crystal  space group  case  expt.  theory  remark  static dielectric constant ε0
silver tantalum niobium oxide Ag2TaNb5O16  P1  -  -  r²SCAN  -  28.7
double perovskite Sr2AlNbO6  -  -  static permittivity 19 (ceramic, at 8.3 GHz, sintered in oxygen)  PBEsol  -  28.1
magnesium silver indium telluride Mg2AgInTe4  I-42m  -  -  PBEsol  doubtful  10.2
LiNbO3-type ZnTiO3  R3c  -4.5% uniaxial strain along [0001], other dimensions held  unstrained ZnTiO3 (R-3): static permittivity 19 (microwave dielectric resonator)  PBEsol  -  38.7